Task: estimate the r²SCAN result for TaMo7 (space group P4/mmm) (-0.8% uniaxial strain along [110]).
Answer: average volume per atom 16 Å3/atom